MoCuO4-III
functional: r²SCAN
formation energy from the elements: -1.65 eV per atom
lab value: formation enthalpy -225 kcal/mol (298 K)